Relaxed structures from a DFT study of Cl on S's site at the S core of the 30° Shockley partial in ZnS (F-43m)

They can include metastable forms and reference structures, such as a clean host or a free molecule. Learned potentials proposed many of the starting structures, and made any amorphous part.

The defect in the dipole's cell (ClS287Zn288, charge +1), relaxed in r2SCAN:
576
Lattice="20.4859 -18.6917 0.9476 19.2474 18.6917 -1.1336 0 0 15.2456" pbc="T T T"
S 10.455 8.914 -0.547
Zn 12.668 9.676 -0.454
Zn 25.9 9.753 -0.533
S 12.688 12.034 -0.456
S 25.893 12.066 -0.496
S 14.91 5.802 -0.391
S 21.555 5.831 -0.361
Zn 17.11 6.579 -0.358
Zn 23.734 6.632 -0.423
S 17.097 8.92 -0.394
S 23.712 8.953 -0.444
Zn 19.297 9.704 -0.393
S 19.307 12.041 -0.376
Zn 14.906 12.796 -0.386
Zn 21.507 12.834 -0.41
Zn 21.615 3.504 -0.274
S 21.538 15.168 -0.343
Zn 17.172 15.935 -0.302
S 24.023 -0.405 -0.073
Zn 13.029 0.336 -0.05
Zn 19.609 0.385 -0.089
Zn 26.151 0.439 -0.103
S 15.391 -3.517 0.149
Zn 17.563 -2.726 0.083
Zn 24.198 -2.744 0.117
S 26.526 -6.605 0.243
S 28.748 -3.449 0.223
S 13.263 -6.647 0.345
Zn 28.735 -5.836 0.314
Zn 11.062 -2.775 0.344
Zn 8.859 -5.882 0.527
Zn 30.987 -2.779 0.542
S 8.856 -3.573 0.587
S 35.437 -3.547 0.628
Zn 4.491 -2.725 0.719
S 4.572 -0.387 0.839
S 31.178 -0.401 0.809
S 37.77 -0.414 0.762
Zn 9.196 0.367 0.792
Zn 35.603 0.384 0.804
Zn 2.402 0.41 0.911
S 35.748 2.713 0.984
Zn 4.848 3.509 1.113
Zn 31.47 3.605 1.114
S 31.448 5.899 1.182
Zn 29.252 0.628 1.319
S 9.326 2.642 1.257
S 29.256 2.873 1.35
Zn 7.138 6.561 1.295
S 11.56 5.75 1.427
Zn 27.022 6.688 1.354
S 27.013 8.992 1.364
Zn 24.79 12.829 1.421
Zn 11.595 3.369 1.484
S 24.855 5.857 1.48
Zn 13.767 6.542 1.503
Zn 20.432 6.603 1.543
S 13.773 8.9 1.46
S 20.408 8.933 1.512
Zn 15.981 9.678 1.508
Zn 22.601 9.723 1.468
S 16.002 12.026 1.52
S 22.594 12.05 1.491
Zn 18.211 12.812 1.534
S 16.121 2.707 1.614
S 22.738 2.716 1.64
Zn 18.307 3.485 1.639
Zn 24.887 3.542 1.559
S 18.242 5.82 1.554
S 18.255 15.152 1.597
Zn 20.463 15.955 1.575
S 20.731 -0.401 1.831
S 27.324 -0.387 1.831
Zn 16.317 0.377 1.819
Zn 22.894 0.392 1.816
S 14.164 -0.413 1.872
S 23.096 -15.951 2.037
S 18.686 -3.506 1.998
S 25.357 -3.494 2.041
Zn 20.87 -2.732 1.984
Zn 18.709 -15.173 2.062
S 18.765 -12.843 2.129
S 25.385 -12.845 2.139
Zn 20.972 -12.054 2.107
S 20.988 -9.719 2.122
Zn 23.194 -8.947 2.133
S 16.555 -6.615 2.139
S 23.186 -6.604 2.093
Zn 18.746 -5.834 2.085
Zn 25.391 -5.849 2.134
Zn 27.563 -2.756 2.09
Zn 14.274 -2.731 2.05
Zn 14.412 -12.035 2.21
S 27.628 -9.764 2.213
S 14.391 -9.725 2.245
Zn 16.587 -8.936 2.162
S 29.847 -6.618 2.237
S 12.128 -3.579 2.234
Zn 29.837 -8.99 2.293
Zn 12.159 -5.875 2.26
Zn 9.97 -8.935 2.388
S 9.951 -6.628 2.435
Zn 32.071 -5.888 2.392
S 32.108 -3.524 2.45
Zn 7.764 -2.939 2.507
Zn 34.348 -2.774 2.536
S 5.537 -3.532 2.624
Cl 7.733 -0.518 2.559
S 34.481 -0.425 2.698
Zn 32.352 0.428 2.737
Zn 38.879 0.392 2.675
S 1.321 -0.397 2.817
Zn 5.561 0.434 2.766
Zn 34.698 3.526 2.899
S 5.967 2.705 3.022
S 32.484 2.737 3.003
Zn 30.351 6.683 3.102
Zn 8.263 3.344 3.213
S 8.239 5.737 3.205
S 28.144 5.928 3.249
Zn 28.119 3.642 3.268
Zn 10.448 6.54 3.316
S 10.453 8.909 3.263
Zn 25.903 9.761 3.281
S 25.895 12.075 3.317
S 12.768 2.669 3.43
S 14.913 5.802 3.419
Zn 23.735 6.635 3.389
S 17.099 8.921 3.417
S 23.715 8.956 3.368
Zn 12.666 9.675 3.357
Zn 19.299 9.705 3.419
S 12.687 12.034 3.354
S 19.308 12.041 3.436
Zn 14.905 12.796 3.425
Zn 21.509 12.834 3.409
S 26.009 2.746 3.47
Zn 14.961 3.454 3.499
Zn 21.615 3.505 3.537
S 21.556 5.832 3.451
Zn 17.113 6.579 3.453
S 21.54 15.168 3.471
Zn 17.173 15.934 3.51
S 19.443 2.714 3.558
S 10.824 -0.487 3.676
S 17.441 -0.4 3.738
S 24.024 -0.404 3.739
Zn 12.942 0.314 3.733
Zn 19.608 0.386 3.723
Zn 26.151 0.44 3.708
Zn 22.001 -15.169 3.943
S 22.007 -3.503 3.902
Zn 17.563 -2.726 3.896
Zn 24.199 -2.743 3.928
S 19.786 -15.966 3.96
S 22.066 -12.833 4.009
Zn 17.684 -12.051 4.041
Zn 24.281 -12.06 4.035
S 24.306 -9.716 4.042
Zn 19.884 -8.942 4.027
S 19.863 -6.61 3.994
Zn 15.445 -5.831 4.047
Zn 22.06 -5.841 3.991
S 15.389 -3.513 3.965
S 28.748 -3.449 4.034
S 15.48 -12.846 4.106
S 17.684 -9.725 4.063
Zn 26.522 -8.964 4.1
S 26.526 -6.603 4.051
Zn 28.736 -5.836 4.125
Zn 11.027 -2.701 4.126
Zn 13.289 -8.947 4.161
S 13.263 -6.639 4.162
S 11.081 -9.705 4.28
Zn 8.852 -5.837 4.359
S 8.829 -3.522 4.436
S 35.437 -3.547 4.439
Zn 30.987 -2.779 4.353
Zn 4.496 -2.731 4.564
S 31.177 -0.401 4.62
S 37.772 -0.415 4.571
Zn 35.604 0.383 4.614
S 4.598 -0.394 4.686
Zn 2.421 0.405 4.733
S 35.749 2.712 4.794
Zn 4.844 3.511 4.922
Zn 31.47 3.606 4.925
S 31.448 5.901 4.992
Zn 29.253 0.629 5.13
Zn 7.133 6.58 5.079
S 9.416 2.645 5.158
S 29.256 2.874 5.161
S 11.582 5.797 5.243
Zn 27.023 6.692 5.166
S 27.015 8.997 5.176
Zn 24.805 12.855 5.238
Zn 11.623 3.439 5.301
S 24.856 5.859 5.292
Zn 13.79 6.566 5.314
S 13.782 8.918 5.271
S 20.413 8.938 5.323
Zn 15.99 9.688 5.32
Zn 22.606 9.732 5.28
S 16.006 12.033 5.331
S 22.607 12.059 5.305
Zn 18.215 12.816 5.346
S 16.122 2.711 5.427
Zn 24.887 3.544 5.37
S 18.245 5.822 5.366
Zn 20.435 6.606 5.354
S 18.257 15.155 5.409
Zn 20.466 15.958 5.391
Zn 9.79 0.287 5.519
S 22.738 2.717 5.452
Zn 18.308 3.487 5.45
S 20.731 -0.4 5.642
S 27.324 -0.386 5.642
Zn 16.299 0.378 5.618
Zn 22.895 0.393 5.627
S 14.136 -0.403 5.659
S 23.098 -15.953 5.842
S 18.688 -3.506 5.809
Zn 20.872 -2.731 5.795
Zn 18.71 -15.173 5.872
S 18.766 -12.843 5.939
S 25.384 -12.84 5.936
Zn 20.973 -12.054 5.917
S 20.989 -9.719 5.932
Zn 23.195 -8.947 5.943
S 16.558 -6.615 5.949
S 23.187 -6.604 5.903
Zn 18.748 -5.834 5.897
Zn 25.392 -5.849 5.944
S 25.358 -3.493 5.852
Zn 27.564 -2.755 5.901
Zn 14.264 -2.721 5.862
Zn 14.412 -12.035 6.021
S 27.627 -9.751 6.013
Zn 16.588 -8.936 5.973
S 29.848 -6.615 6.047
S 12.102 -3.541 6.019
S 14.392 -9.725 6.055
Zn 29.839 -8.986 6.102
Zn 12.152 -5.845 6.066
Zn 9.971 -8.926 6.197
S 9.952 -6.618 6.244
Zn 32.072 -5.886 6.203
S 32.109 -3.522 6.261
Zn 34.349 -2.773 6.347
S 5.567 -3.516 6.448
Zn 7.758 -2.693 6.376
S 34.482 -0.424 6.509
Zn 32.353 0.428 6.547
Zn 38.878 0.393 6.484
S 1.32 -0.394 6.626
S 7.827 -0.397 6.598
Zn 5.716 0.445 6.591
Zn 34.699 3.526 6.709
S 32.484 2.737 6.813
S 5.955 2.765 6.83
Zn 30.351 6.685 6.912
Zn 8.23 3.468 6.977
S 8.231 5.823 7.005
Zn 28.119 3.643 7.079
S 28.145 5.929 7.06
Zn 10.457 6.561 7.134
S 10.458 8.927 7.077
Zn 25.904 9.765 7.094
S 25.899 12.077 7.131
S 12.79 2.7 7.248
S 14.921 5.818 7.234
Zn 23.736 6.637 7.2
S 17.104 8.928 7.229
S 23.716 8.958 7.18
Zn 12.672 9.684 7.17
Zn 19.304 9.71 7.231
S 12.69 12.041 7.167
S 19.314 12.046 7.248
Zn 14.909 12.8 7.237
Zn 21.515 12.842 7.219
S 26.01 2.746 7.281
Zn 14.985 3.476 7.319
Zn 21.616 3.506 7.349
S 21.558 5.833 7.262
Zn 17.121 6.588 7.267
S 21.548 15.175 7.284
Zn 17.175 15.937 7.322
S 19.443 2.715 7.369
S 10.92 -0.438 7.542
S 17.433 -0.397 7.538
S 24.025 -0.404 7.549
Zn 19.603 0.386 7.53
Zn 26.152 0.441 7.519
Zn 13.053 0.379 7.577
S 22.007 -3.503 7.713
Zn 17.56 -2.724 7.704
Zn 24.2 -2.743 7.739
S 19.787 -15.965 7.77
Zn 22.003 -15.168 7.751
S 22.068 -12.832 7.817
Zn 24.285 -12.06 7.841
Zn 19.886 -8.943 7.839
S 19.865 -6.611 7.805
Zn 22.061 -5.841 7.802
S 15.385 -3.511 7.767
S 28.749 -3.447 7.845
S 15.481 -12.846 7.915
Zn 17.685 -12.052 7.852
S 17.686 -9.726 7.874
S 24.307 -9.715 7.851
Zn 26.523 -8.962 7.909
S 26.527 -6.6 7.861
Zn 15.443 -5.83 7.854
Zn 28.737 -5.834 7.936
Zn 11.012 -2.72 7.939
Zn 13.288 -8.941 7.966
S 13.26 -6.633 7.959
S 11.081 -9.703 8.088
Zn 8.855 -5.835 8.169
S 8.836 -3.529 8.245
Zn 30.988 -2.778 8.164
S 35.439 -3.544 8.251
Zn 4.504 -2.704 8.367
S 31.178 -0.4 8.431
S 37.772 -0.413 8.381
Zn 35.604 0.384 8.425
S 4.584 -0.37 8.473
Zn 2.419 0.414 8.541
S 35.749 2.713 8.605
Zn 9.043 0.33 8.655
Zn 4.836 3.525 8.732
Zn 31.471 3.605 8.735
S 31.449 5.899 8.801
Zn 29.252 0.629 8.94
S 9.328 2.678 8.897
Zn 7.123 6.601 8.9
S 29.256 2.873 8.971
Zn 27.023 6.691 8.977
S 27.016 8.994 8.987
Zn 24.805 12.863 9.047
Zn 11.584 3.384 9.114
S 11.565 5.765 9.053
S 24.856 5.858 9.103
Zn 13.772 6.551 9.128
S 13.777 8.908 9.083
S 20.414 8.939 9.135
Zn 15.985 9.684 9.131
Zn 22.607 9.735 9.091
S 16.006 12.03 9.142
S 22.608 12.061 9.116
S 16.13 2.712 9.243
Zn 24.887 3.543 9.181
S 18.247 5.824 9.179
Zn 20.437 6.608 9.167
Zn 18.215 12.816 9.157
S 18.257 15.155 9.221
Zn 20.468 15.96 9.199
S 22.738 2.717 9.263
Zn 18.314 3.49 9.265
S 20.73 -0.4 9.449
Zn 16.318 0.379 9.435
Zn 22.893 0.393 9.437
S 14.162 -0.403 9.489
S 27.324 -0.386 9.453
S 18.686 -3.505 9.616
Zn 20.87 -2.732 9.605
S 23.09 -15.944 9.654
Zn 18.711 -15.173 9.682
Zn 20.976 -12.054 9.727
S 20.991 -9.719 9.744
S 23.188 -6.604 9.715
Zn 18.747 -5.834 9.707
S 25.358 -3.493 9.664
Zn 27.565 -2.755 9.713
Zn 14.262 -2.726 9.669
S 18.767 -12.843 9.75
S 25.38 -12.826 9.753
Zn 14.413 -12.035 9.83
S 27.625 -9.733 9.829
Zn 16.589 -8.935 9.783
Zn 23.197 -8.948 9.754
S 16.557 -6.615 9.757
Zn 25.393 -5.849 9.756
S 12.109 -3.548 9.824
S 14.393 -9.725 9.86
Zn 29.839 -8.979 9.916
S 29.849 -6.609 9.86
Zn 12.155 -5.845 9.869
Zn 9.973 -8.929 10.008
Zn 32.073 -5.883 10.015
S 9.956 -6.624 10.053
S 32.109 -3.52 10.073
Zn 34.349 -2.771 10.158
Zn 7.781 -2.707 10.182
S 5.572 -3.51 10.253
S 34.482 -0.422 10.32
Zn 38.876 0.394 10.296
S 1.316 -0.392 10.437
S 7.798 -0.403 10.428
Zn 5.675 0.416 10.398
Zn 32.352 0.429 10.359
Zn 34.699 3.527 10.521
S 5.93 2.748 10.64
S 32.484 2.738 10.625
Zn 30.352 6.678 10.722
Zn 8.195 3.451 10.776
S 8.223 5.813 10.814
Zn 28.119 3.64 10.89
S 28.145 5.926 10.871
Zn 10.45 6.551 10.941
S 10.456 8.92 10.887
Zn 25.902 9.761 10.903
S 25.896 12.073 10.94
S 14.914 5.806 11.043
Zn 23.735 6.636 11.012
S 17.1 8.923 11.04
S 23.715 8.956 10.991
Zn 12.669 9.68 10.981
Zn 19.301 9.708 11.041
S 12.689 12.038 10.978
Zn 14.907 12.798 11.047
Zn 21.513 12.84 11.027
S 12.773 2.673 11.051
S 26.009 2.744 11.092
Zn 14.964 3.46 11.126
S 21.557 5.833 11.075
Zn 17.113 6.582 11.077
S 19.311 12.044 11.059
S 21.546 15.172 11.094
Zn 17.173 15.936 11.132
S 19.446 2.714 11.183
Zn 21.618 3.506 11.161
S 10.927 -0.529 11.287
Zn 19.612 0.386 11.343
Zn 26.15 0.439 11.33
S 17.446 -0.4 11.353
S 24.023 -0.405 11.36
Zn 12.993 0.337 11.4
S 22.006 -3.504 11.524
Zn 17.561 -2.727 11.514
S 19.783 -15.963 11.583
Zn 21.998 -15.166 11.563
S 22.066 -12.83 11.632
Zn 19.886 -8.943 11.65
S 19.863 -6.611 11.616
Zn 22.061 -5.843 11.614
S 15.388 -3.514 11.576
Zn 24.199 -2.745 11.551
S 15.481 -12.845 11.727
Zn 17.686 -12.051 11.663
Zn 24.282 -12.055 11.658
S 17.685 -9.725 11.685
S 24.306 -9.711 11.667
Zn 26.521 -8.956 11.727
S 26.526 -6.596 11.676
Zn 15.444 -5.832 11.664
Zn 28.737 -5.832 11.749
S 28.749 -3.446 11.657
Zn 13.29 -8.949 11.774
S 13.264 -6.643 11.762
Zn 11.034 -2.724 11.787
S 11.083 -9.711 11.896
Zn 8.854 -5.846 11.976
Zn 30.988 -2.778 11.976
S 8.844 -3.546 12.056
S 35.437 -3.545 12.062
Zn 4.504 -2.712 12.169
S 31.178 -0.4 12.243
S 37.769 -0.413 12.192
Zn 35.602 0.385 12.237
S 4.572 -0.378 12.299
Zn 9.145 0.319 12.386
Zn 2.41 0.413 12.354
S 35.748 2.714 12.418
Zn 4.828 3.52 12.54
Zn 31.47 3.604 12.548
S 31.448 5.899 12.614
S 9.331 2.674 12.689
Zn 7.123 6.593 12.712
Zn 29.252 0.628 12.752
S 29.255 2.872 12.783
Zn 27.022 6.685 12.788
S 27.013 8.988 12.797
Zn 11.581 3.382 12.911
S 11.565 5.762 12.861
S 24.855 5.855 12.914
Zn 13.771 6.548 12.936
S 13.776 8.905 12.893
S 20.412 8.937 12.946
Zn 15.983 9.681 12.942
Zn 22.605 9.733 12.902
S 22.607 12.06 12.926
Zn 24.806 12.858 12.854
S 16.124 2.708 13.05
Zn 24.887 3.541 12.993
S 18.243 5.822 12.989
Zn 20.433 6.606 12.977
S 16.003 12.028 12.953
Zn 18.211 12.813 12.967
S 18.253 15.153 13.031
Zn 20.461 15.956 13.005
S 22.738 2.715 13.075
Zn 18.308 3.488 13.074
Zn 16.325 0.377 13.246
Zn 22.894 0.392 13.25
S 14.177 -0.415 13.294
S 20.731 -0.401 13.264
S 27.323 -0.387 13.265
S 18.685 -3.506 13.429
Zn 20.87 -2.732 13.417
S 23.084 -15.946 13.468
Zn 18.711 -15.172 13.496
Zn 20.975 -12.054 13.542
S 23.187 -6.605 13.528
Zn 18.745 -5.834 13.518
S 25.357 -3.494 13.477
Zn 27.563 -2.756 13.525
Zn 14.27 -2.732 13.482
S 18.767 -12.842 13.563
S 25.378 -12.831 13.567
Zn 14.412 -12.035 13.642
S 20.99 -9.719 13.557
S 27.625 -9.74 13.642
Zn 16.587 -8.936 13.594
Zn 23.197 -8.948 13.57
S 16.554 -6.615 13.57
Zn 25.392 -5.85 13.571
S 12.132 -3.592 13.646
S 14.39 -9.725 13.674
Zn 29.839 -8.985 13.727
S 29.848 -6.613 13.672
Zn 12.166 -5.881 13.682
Zn 9.973 -8.947 13.816
Zn 32.072 -5.886 13.827
S 9.96 -6.644 13.856
S 32.109 -3.522 13.885
Zn 34.349 -2.773 13.97
Zn 7.786 -2.707 13.968
S 5.578 -3.51 14.06
S 34.482 -0.424 14.132
Zn 38.869 0.394 14.108
S 1.308 -0.396 14.248
S 7.836 -0.393 14.177
Zn 5.702 0.418 14.191
Zn 32.352 0.428 14.171
Zn 34.698 3.527 14.333
S 5.935 2.743 14.448
S 32.484 2.737 14.437
Zn 30.351 6.679 14.536
Zn 8.198 3.444 14.572
S 8.227 5.801 14.626
Zn 28.119 3.639 14.702
S 28.144 5.926 14.683
Zn 10.453 6.545 14.75
S 12.768 2.666 14.857
S 26.009 2.744 14.904
Zn 14.961 3.457 14.933
S 19.443 2.713 14.992
S 10.983 -0.581 15.108
S 17.442 -0.4 15.172
S 22.005 -3.503 15.336
S 19.784 -15.964 15.397
Zn 22 -15.167 15.379
S 22.068 -12.832 15.446
S 19.862 -6.61 15.428
Zn 22.059 -5.842 15.425
S 15.479 -12.845 15.539
Zn 17.684 -12.051 15.475
Zn 24.286 -12.064 15.475
S 17.683 -9.725 15.497
S 24.307 -9.718 15.481
Zn 26.524 -8.968 15.544
Zn 19.883 -8.942 15.462
Zn 15.443 -5.835 15.479
Zn 13.289 -8.953 15.592
S 11.08 -9.71 15.714
